Calculations on rhombohedral BaBr11Cl3W6 (space group R3) with HSE06 hybrid DFT yield a calculated Eg (direct) of 4.01 eV and a calculated Eg (with SOC) of 3.80 eV.

Experiment gives Ba5O21Si8 (C2/c) a density of 3.93 g/cm³ (Eu-doped). With PBE0, we obtain for monoclinic Ba5O21Si8 (space group C2/c) a calculated Eg (direct) of 7.03 eV, a calculated Eg (with SOC) of 7.03 eV, a density of 3.85 g cm⁻³ and an energy above the convex hull of competing phases of 4 meV/atom.